Calculated properties

Task: estimate the r2SCAN-D4//PBE0-D3(BJ) result for the gas-phase reaction S(OiPr)2 → S(OiPr) + OiPr (remark: not checked against measurements).
Answer: bond dissociation enthalpy at 298 K 250.4 kJ/mol

Q: What does CCSD(T)//PBE0-D3(BJ) give for the gas-phase reaction MoCl2(NH2)3 → MoCl2(NH2)2 + NH2 (remark: not checked against measurements)?
A: The bond dissociation enthalpy at 298 K is 274.3 kJ/mol.

Task: estimate the ωB97M(2)//PBE0-D3(BJ) result for the gas-phase reaction BMe2(OMe) → BMe2 + OMe (remark: not checked against measurements).
Answer: bond dissociation enthalpy at 298 K 574.2 kJ/mol

Task: estimate the r2SCAN-D4//PBE0-D3(BJ) result for the gas-phase reaction NbCl4(SH) → NbCl4 + SH (remark: not checked against measurements).
Answer: bond dissociation enthalpy at 298 K 228.2 kJ/mol

Task: estimate the PBE0-D3(BJ) result for the gas-phase reaction Ga(hmds)3 → Ga(hmds)2 + hmds (hmds: bis(trimethylsilyl)amido) (remark: not checked against measurements).
Answer: bond dissociation enthalpy at 298 K 386.6 kJ/mol and entropy of reaction, ΔS_rxn (T = 298 K, P = 1 bar) 286 J/(mol K)

Q: What does r2SCAN-D4//PBE0-D3(BJ) give for the gas-phase reaction InMe2(NEtMe) → InMe2 + NEtMe (remark: not checked against measurements)?
A: The bond dissociation enthalpy at 298 K is 235.4 kJ/mol.

Q: What does r2SCAN-D4//PBE0-D3(BJ) give for the gas-phase reaction Ru(guan)2 → Ru(guan) + guan (guan: N,N'-diisopropyl-2-dimethylamidoguanidinato) (remark: not checked against measurements; a ground state's spin is unsure)?
A: The bond dissociation enthalpy at 298 K is 433.4 kJ/mol.

Q: What does CCSD(T)//PBE0-D3(BJ) give for the gas-phase reaction W(CF3)F5 → WF5 + CF3?
A: The bond dissociation enthalpy at 298 K is 167.7 kJ/mol.

Q: What does PBE0-D3(BJ) give for the gas-phase reaction Y(vinyl)3 → Y(vinyl)2 + vinyl (remark: not checked against measurements)?
A: The bond dissociation enthalpy at 298 K is 328.7 kJ/mol and the entropy of reaction, ΔS_rxn (T = 298 K, P = 1 bar) is 176 J/(mol K).

Q: What does ωB97M-V//PBE0-D3(BJ) give for the gas-phase reaction SiH2(NH2Me) → SiH2 + MeNH2 (remark: not checked against measurements)?
A: The bond dissociation enthalpy at 298 K is 129.0 kJ/mol, the ΔG_r at 298 K and 1 bar is 86 kJ/mol, the ΔG_r at 500 K and 1 bar is 56 kJ/mol and the ΔG_r at 700 K and 1 bar is 28 kJ/mol.

Q: What does PBE0-D3(BJ) give for the gas-phase reaction CrCl2 → CrCl + Cl?
A: The bond dissociation enthalpy at 298 K is 364.6 kJ/mol and the entropy of reaction, ΔS_rxn (T = 298 K, P = 1 bar) is 110 J/(mol K).

Q: What does CCSD(T)//PBE0-D3(BJ) give for the gas-phase reaction Y(NEtMe)3 → Y(NEtMe)2 + NEtMe (remark: not checked against measurements)?
A: The bond dissociation enthalpy at 298 K is 352.8 kJ/mol.

Q: What does ωB97M-V//PBE0-D3(BJ) give for the gas-phase reaction Cu(nacnac)(PH3) → Cu(nacnac) + PH3 (nacnac: N,N'-dimethyl-2,4-pentanediiminato) (remark: this method missed its lab check)?
A: The bond dissociation enthalpy at 298 K is 101.0 kJ/mol, the ΔG_r at 298 K and 1 bar is 63 kJ/mol, the ΔG_r at 500 K and 1 bar is 35 kJ/mol and the ΔG_r at 700 K and 1 bar is 7 kJ/mol.

Q: What does ωB97M(2)//PBE0-D3(BJ) give for the gas-phase reaction SnCl3(OSiMe3) → SnCl3 + OSiMe3 (remark: not checked against measurements)?
A: The bond dissociation enthalpy at 298 K is 391.3 kJ/mol.

Q: What does PBE0-D3(BJ) give for the gas-phase reaction SbCl3(py) → SbCl3 + pyridine (py: pyridine) (remark: not checked against measurements)?
A: The bond dissociation enthalpy at 298 K is 50.1 kJ/mol and the entropy of reaction, ΔS_rxn (T = 298 K, P = 1 bar) is 151 J/(mol K).

Q: What does PBE0-D3(BJ) give for the gas-phase reaction HfCl2(OiPr)2 → HfCl2(OiPr) + OiPr (remark: not checked against measurements)?
A: The bond dissociation enthalpy at 298 K is 495.1 kJ/mol and the entropy of reaction, ΔS_rxn (T = 298 K, P = 1 bar) is 186 J/(mol K).

Q: What does r2SCAN-D4//PBE0-D3(BJ) give for the gas-phase reaction TeF → Te + F (remark: spin-orbit coupling is treated only roughly)?
A: The bond dissociation enthalpy at 298 K is 347.2 kJ/mol.

Q: What does PBE0-D3(BJ) give for the gas-phase reaction Ca(allyl)2 → Ca(allyl) + allyl (remark: not checked against measurements)?
A: The bond dissociation enthalpy at 298 K is 241.0 kJ/mol and the entropy of reaction, ΔS_rxn (T = 298 K, P = 1 bar) is 169 J/(mol K).

Task: estimate the ωB97M-V//PBE0-D3(BJ) result for the gas-phase reaction SiMe3I → SiMe2I + Me.
Answer: bond dissociation enthalpy at 298 K 389.0 kJ/mol, ΔG_r at 298 K and 1 bar 337 kJ/mol, ΔG_r at 500 K and 1 bar 302 kJ/mol and ΔG_r at 700 K and 1 bar 267 kJ/mol

Q: What does CCSD(T)//PBE0-D3(BJ) give for the gas-phase reaction BF3(OH2) → BF3 + H2O?
A: The bond dissociation enthalpy at 298 K is 29.4 kJ/mol.

Q: What does ωB97M-V//PBE0-D3(BJ) give for the gas-phase reaction GaMe2(OCH2CF3) → GaMe2 + OCH2CF3 (remark: not checked against measurements)?
A: The bond dissociation enthalpy at 298 K is 416.7 kJ/mol, the ΔG_r at 298 K and 1 bar is 362 kJ/mol, the ΔG_r at 500 K and 1 bar is 322 kJ/mol and the ΔG_r at 700 K and 1 bar is 282 kJ/mol.

Task: estimate the ωB97M-V//PBE0-D3(BJ) result for the gas-phase reaction Mg(iPrCp)2 → Mg(iPrCp) + iPrCp (remark: not checked against measurements).
Answer: bond dissociation enthalpy at 298 K 344.8 kJ/mol, ΔG_r at 298 K and 1 bar 280 kJ/mol, ΔG_r at 500 K and 1 bar 233 kJ/mol and ΔG_r at 700 K and 1 bar 186 kJ/mol

Q: What does CCSD(T)//PBE0-D3(BJ) give for the gas-phase reaction Li(acnac) → Li + acnac (acnac: 4-methylamino-3-penten-2-onato) (remark: not checked against measurements)?
A: The bond dissociation enthalpy at 298 K is 435.7 kJ/mol.

Task: estimate the CCSD(T)//PBE0-D3(BJ) result for the gas-phase reaction AlH2(NHtBu) → AlH2 + NHtBu (remark: not checked against measurements).
Answer: bond dissociation enthalpy at 298 K 429.8 kJ/mol

Task: estimate the PBE0-D3(BJ) result for the gas-phase reaction LaCl2(NEtMe) → LaCl2 + NEtMe (remark: not checked against measurements).
Answer: bond dissociation enthalpy at 298 K 357.0 kJ/mol and entropy of reaction, ΔS_rxn (T = 298 K, P = 1 bar) 178 J/(mol K)

Q: What does r2SCAN-D4//PBE0-D3(BJ) give for the gas-phase reaction Bi(NiPr2)3 → Bi(NiPr2)2 + NiPr2 (remark: not checked against measurements)?
A: The bond dissociation enthalpy at 298 K is 131.7 kJ/mol.

Q: What does PBE0-D3(BJ) give for the gas-phase reaction InMe2F → InMeF + Me (remark: not checked against measurements)?
A: The bond dissociation enthalpy at 298 K is 252.1 kJ/mol and the entropy of reaction, ΔS_rxn (T = 298 K, P = 1 bar) is 152 J/(mol K).

Q: What does r2SCAN-D4//PBE0-D3(BJ) give for the gas-phase reaction Cr(CO)5(SMe2) → Cr(CO)4(SMe2) + CO (remark: this method missed its lab check)?
A: The bond dissociation enthalpy at 298 K is 168.1 kJ/mol.

Task: estimate the ωB97M(2)//PBE0-D3(BJ) result for the gas-phase reaction AlMe2(NCO) → AlMe2 + NCO (remark: not checked against measurements).
Answer: bond dissociation enthalpy at 298 K 534.5 kJ/mol

Q: What does r2SCAN-D4//PBE0-D3(BJ) give for the gas-phase reaction ScCp2(NMe2) → ScCp2 + NMe2 (remark: not checked against measurements)?
A: The bond dissociation enthalpy at 298 K is 302.1 kJ/mol.

Q: What does ωB97M-V//PBE0-D3(BJ) give for the gas-phase reaction BH2(OiPr) → BH2 + OiPr (remark: not checked against measurements)?
A: The bond dissociation enthalpy at 298 K is 596.3 kJ/mol, the ΔG_r at 298 K and 1 bar is 546 kJ/mol, the ΔG_r at 500 K and 1 bar is 510 kJ/mol and the ΔG_r at 700 K and 1 bar is 475 kJ/mol.

Q: What does CCSD(T)//PBE0-D3(BJ) give for the gas-phase reaction CBr3 → CBr2 + Br?
A: The bond dissociation enthalpy at 298 K is 217.0 kJ/mol.